First-principles data

| Compound | Theory | Remark | Result |
|---|---|---|---|
| IrGe(101) on top of NbC(100) | r²SCAN+rVV10 | - | work per unit area to separate the interface into two free surfaces 2.50 J/m²; shortest nearest-neighbour distance across the interface 2.01 Å; contact potential difference (CPD) 1.41 eV |
| Ge$_2$Sb$_2$Te$_5$(0001) on top of SrN$_2$O$_6$(111) | r²SCAN+rVV10 | - | work per unit area to separate the interface into two free surfaces 0.17 J/m²; shortest nearest-neighbour distance across the interface 3.30 Å; interface dipole Δ -0.42 eV |
| I4/mmm Pa(101) on P21/m MoTe2(001) | r²SCAN+rVV10 | - | work per unit area to separate the interface into two free surfaces 1.64 J/m²; shortest nearest-neighbour distance across the interface 3.06 Å; contact potential difference (CPD) -1.20 eV |
| Cmcm YSi(001) on Ia-3 Sc2O3(110) | r²SCAN+rVV10 | this method failed a lab check: work of separation | work per unit area to separate the interface into two free surfaces 1.25 J/m² |
| MgS(100) on top of ZnV$_2$O$_6$(201) | r²SCAN+rVV10 | - | work per unit area to separate the interface into two free surfaces 0.37 J/m²; shortest nearest-neighbour distance across the interface 2.07 Å; interface dipole Δ -0.51 eV |
| Lu$_2$O$_3$(110) on top of ZnTe(110) | r²SCAN+rVV10 | - | work per unit area to separate the interface into two free surfaces 0.56 J/m²; shortest nearest-neighbour distance across the interface 1.96 Å; interface dipole Δ -1.52 eV |
| CuGaTe$_2$(103) on top of monoclinic Al$_2$O$_3$(100) | r²SCAN+rVV10 | - | work per unit area to separate the interface into two free surfaces 0.28 J/m²; shortest nearest-neighbour distance across the interface 2.07 Å; interface dipole Δ 0.29 eV |
| AlB2-type YSi$_2$(10$\bar{1}$1) on top of SnO$_2$(100) | r²SCAN+rVV10 | this method failed a lab check: work of separation | work per unit area to separate the interface into two free surfaces 1.85 J/m² |
| ScPt$_3$(111) on top of ScRh$_3$(111) | r²SCAN+rVV10 | - | work per unit area to separate the interface into two free surfaces 4.63 J/m²; shortest nearest-neighbour distance across the interface 2.76 Å; contact potential difference (CPD) 0.65 eV |
| Ir(001) deposited on Sn-ended orthorhombic perovskite-structured SrSnO$_3$(010) | r²SCAN+rVV10 | this method failed a lab check: a work of adhesion's change between two substrates | reversible work per unit area to separate the interface into two free surfaces 2.37 J/m²; work of adhesion (limited to the metal's work of cohesion) 2.37 J/m²; equilibrium contact angle 109 deg |
| LaSn$_3$(111) on top of ZrTe(11$\bar{2}$0) | r²SCAN+rVV10 | - | work per unit area to separate the interface into two free surfaces 1.23 J/m²; shortest nearest-neighbour distance across the interface 2.90 Å; contact potential difference (CPD) 0.10 eV |
| W$_2$C(111) on top of TiRu(100) | r²SCAN+rVV10 | - | work per unit area to separate the interface into two free surfaces 5.03 J/m²; shortest nearest-neighbour distance across the interface 2.22 Å; contact potential difference (CPD) 0.57 eV |
| Fm-3m LaSb(100) on I4/mmm NbGa3(101) | r²SCAN+rVV10 | - | work per unit area to separate the interface into two free surfaces 1.76 J/m²; shortest nearest-neighbour distance across the interface 2.56 Å; contact potential difference (CPD) -0.60 eV |
| HoMg(110) on top of NiSb(10$\bar{1}$0) | r²SCAN+rVV10 | - | work per unit area to separate the interface into two free surfaces 2.70 J/m²; shortest nearest-neighbour distance across the interface 2.82 Å; contact potential difference (CPD) -0.94 eV |
| Hf$_3$AlN(010) on top of BaS(100) | r²SCAN+rVV10 | this method failed a lab check: work of separation | work per unit area to separate the interface into two free surfaces 1.55 J/m² |
| Hf(0001) on top of ZnGa$_2$Se$_4$(100) | r²SCAN+rVV10 | this method failed a lab check: work of separation | work per unit area to separate the interface into two free surfaces 2.14 J/m² |
| TaP(101) on top of BaZnO$_2$(10$\bar{1}$0) | r²SCAN+rVV10 | this method failed a lab check: work of separation | work per unit area to separate the interface into two free surfaces 2.23 J/m² |
| NiAl(110) deposited on VSi-ended A15-structured V$_3$Si(001) | r²SCAN+rVV10 | - | reversible work per unit area to separate the interface into two free surfaces 3.89 J/m²; work of adhesion (limited to the metal's work of cohesion) 3.89 J/m²; interface spacing 2.01 Å |
| Au(001) deposited on B-ended aluminium diboride-structured VB$_2$(0001) | r²SCAN+rVV10 | - | reversible work per unit area to separate the interface into two free surfaces 2.49 J/m²; work of adhesion (limited to the metal's work of cohesion) 2.49 J/m²; equilibrium contact angle 38 deg; interface spacing 2.12 Å |
| Pca21 PtGeSe(010) on P63/mmc SrCuAs(10-10) | r²SCAN+rVV10 | - | work per unit area to separate the interface into two free surfaces 1.05 J/m²; shortest nearest-neighbour distance across the interface 2.37 Å; interface dipole Δ 1.45 eV |
| TbZn(100) on top of monoclinic Al$_2$O$_3$(100) | r²SCAN+rVV10 | this method failed a lab check: work of separation | work per unit area to separate the interface into two free surfaces 0.84 J/m² |
| LiPd(10$\bar{1}$0) on top of TaRuSb(110) | r²SCAN+rVV10 | this method failed a lab check: work of separation | work per unit area to separate the interface into two free surfaces 2.98 J/m² |
| Au(001) deposited on SrO-ended cubic perovskite-structured SrTiO$_3$(001) | r²SCAN+rVV10 | this method failed a lab check: a work of adhesion's change between two substrates | reversible work per unit area to separate the interface into two free surfaces 0.81 J/m²; work of adhesion (limited to the metal's work of cohesion) 0.81 J/m²; equilibrium contact angle 115 deg |
| NbAs(101) on top of AgGaS$_2$(110) | r²SCAN+rVV10 | this method failed a lab check: work of separation | work per unit area to separate the interface into two free surfaces 2.10 J/m² |